r2SCAN meta-GGA run on Ca3HfO5 (space group P-1), no spin finished: formation energy = -3.4 eV/atom
r2SCAN+rVV10 run on ZrNbMoS5 (space group P1) finished: formation energy = -1.4 eV/atom
r2SCAN+U run on MnErO3 (space group R3) finished: formation energy = -3.0 eV/atom
r2SCAN meta-GGA run on Li4O (space group Pmmn) finished: formation energy = -1.2 eV/atom
r2SCAN+U run on Ti3V10O16 (space group R-3m) finished: formation energy = -2.5 eV/atom
r2SCAN+U+rVV10 run on FeBi2O5 (space group P1) finished: formation energy = -1.4 eV/atom
r2SCAN+U run on In2FeMnCu2O8 (space group P21/m) finished: formation energy = -1.6 eV/atom
r2SCAN+U run on HfNi2PbO6 (space group R3) finished: formation energy = -1.9 eV/atom
r2SCAN+rVV10 run on Mg2HgO3 (space group P-3m1) finished: formation energy = -2.0 eV/atom
r2SCAN+U run on VRu2O4F2 (space group Pmn21) finished: formation energy = -1.9 eV/atom
r2SCAN+rVV10 run on SnCs2I4 (space group Cmce) finished: formation energy = -1.2 eV/atom
r2SCAN+rVV10 run on nevskite (BiSe) (space group P-3m1) finished: formation energy = -0.4 eV/atom; vs experiment: formation enthalpy = -48.1 kJ/mol (298.15 K, direct synthesis calorimetry)
r2SCAN meta-GGA run on vacancy-ordered double perovskite Cs2SnCl6 (space group Fm-3m) finished: formation energy = -1.8 eV/atom
r2SCAN+rVV10 run on W2Te3 (space group P-1) finished: formation energy = 0.0 eV/atom
r2SCAN+rVV10 run on GaCrMoTe4 (space group P3) finished: formation energy = -0.3 eV/atom
r2SCAN+rVV10 run on RbBC8 (space group P-62m) finished: formation energy = -0.1 eV/atom
r2SCAN+U run on Fe9Mn3O16 (space group P2) finished: formation energy = -1.8 eV/atom
r2SCAN meta-GGA run on Ni2SrC2 (space group Pbam) finished: formation energy = 0.0 eV/atom
r2SCAN meta-GGA run on ZnV2Si3 (space group C2) finished: formation energy = -0.4 eV/atom
r2SCAN meta-GGA run on VAg3O4 (space group Pnma), non-spin-polarized finished: formation energy = -1.2 eV/atom
r2SCAN+U run on Na2V2PO8SF3 (space group P42/m) finished: formation energy = -2.5 eV/atom
r2SCAN+rVV10 run on WSnO5 (space group Cmcm) finished: formation energy = -2.0 eV/atom
r2SCAN+rVV10 run on CuInXeBr4 (space group P3) finished: formation energy = -0.7 eV/atom
r2SCAN+rVV10 run on SnZrO3 (space group R-3c) finished: formation energy = -2.6 eV/atom